First-principles data

formula	method	remark	κ$_{AF}$ at 300 K [W/(m·K)]	coefficient of thermal diffusivity at 300 K [mm²/s]
Ge–Si–Te–Se glass (46 at.% Ge, 15 at.% Si, 5 at.% Te and 34 at.% Se)	r2SCAN+rVV10	a learned potential made the glass; this method failed its lab check; its conductivities tend to be low	0.214	0.147
amorphous Sn37Ga35In28 oxide	r2SCAN+rVV10	a learned potential made the glass; this method failed its lab check; its conductivities tend to be low	0.800	0.319
amorphous B70Si30 oxide	r2SCAN+rVV10	a learned potential made the glass; this method failed its lab check; its conductivities tend to be low	0.644	0.399
Ga$_{0.63}$Zn$_{0.32}$Sn$_{0.05}$O$_{x}$ glass	r2SCAN+rVV10	a learned potential made the glass; this method failed its lab check; its conductivities tend to be low	0.806	0.314
Ba$_{0.3}$Si$_{0.3}$Zr$_{0.22}$La$_{0.18}$O$_{x}$ glass	r2SCAN+rVV10	a learned potential made the glass; this method failed its lab check; its conductivities tend to be low	0.538	0.276
silicon-carbon-nitrogen glass (23 at.% Si, 59 at.% C and 18 at.% N, 2.581 g/cm3)	r2SCAN+rVV10	a learned potential made the glass; this method failed its lab check; its conductivities tend to be low	1.36	0.713
Sb–Te–S glass (33 at.% Sb, 31 at.% Te and 36 at.% S)	r2SCAN+rVV10	a learned potential made the glass; this method failed its lab check; its conductivities tend to be low	0.165	0.129
C:H glass (24 at.% H, 2.646 g/cm3)	r2SCAN+rVV10	a learned potential made the glass; the glass is under strong stress; this method failed its lab check; its conductivities tend to be low	1.85	0.952
gallium tin indium oxide glass (Ga$_{0.4}$Sn$_{0.4}$In$_{0.2}$O$_{1.7}$)	r2SCAN+rVV10	a learned potential made the glass; this method failed its lab check; its conductivities tend to be low	0.840	0.332
amorphous Hf53Al39Nb8 oxide	r2SCAN+rVV10	a learned potential made the glass; this method failed its lab check; its conductivities tend to be low	0.855	0.344
Al$_{0.61}$Si$_{0.26}$Ta$_{0.13}$O$_{x}$ glass	r2SCAN+rVV10	a learned potential made the glass; this method failed its lab check; its conductivities tend to be low	0.996	0.447
Hf-Zr-O-N glass (cation ratio Hf:Zr = 54:46, N/(N+O) = 0.33)	r2SCAN+rVV10	a learned potential made the glass; this method failed its lab check; its conductivities tend to be low	0.849	0.348
Nb$_{0.26}$Pb$_{0.16}$Te$_{0.58}$O$_{x}$ glass	r2SCAN+rVV10	a learned potential made the glass; this method failed its lab check; its conductivities tend to be low	0.522	0.256
Al$_{0.51}$Si$_{0.37}$P$_{0.12}$O$_{x}$ glass	r2SCAN+rVV10	a learned potential made the glass; this method failed its lab check; its conductivities tend to be low	0.984	0.498
Si$_{0.54}$B$_{0.36}$Zn$_{0.1}$O$_{x}$ glass	r2SCAN+rVV10	a learned potential made the glass; the cells have voids; this method failed its lab check; its conductivities tend to be low	0.740	0.428
Ag–Se–S glass (11 at.% Ag, 60 at.% Se and 29 at.% S)	r2SCAN+rVV10	a learned potential made the glass; this method failed its lab check; its conductivities tend to be low	0.150	0.104